Formula & System & Theory & Remark & Bond dissociation enthalpy at 298 K [kJ mol⁻¹] & Gibbs free energy of reaction at 298 K and 1 bar [kJ mol⁻¹] & Gibbs free energy of reaction at 500 K and 1 bar [kJ mol⁻¹] & Gibbs free energy of reaction at 700 K and 1 bar [kJ mol⁻¹] \\
\hline
gas-phase reaction In(dmae)3 → In(dmae)2 + dmae & dmae: 2-dimethylaminoethoxo & ωB97M-V//PBE0-D3(BJ) & not checked against measurements & 349.2 & 282 & 235 & 187 \\